Calculated properties

When a surface Ir atom (bonded to H and 9 Ir, and to Si of the adsorbate; 0.2 Å above the adsorbate-free surface's top heavy atom) beside reacted SiH(NMe2)3 (split into C6H18N3Si (on Ir) and H (on Ir)) on clean Ir(111) (surface concentration Γ = 0.98 nm⁻²) is calculated with r²SCAN on r²SCAN+rVV10 geometries (remark: other products may be lower), the ground-state partial charge on Ir from Bader analysis is -0.58 e and the Bader charge on core-ionised Ir, counting the hole's positive charge is -0.68 e.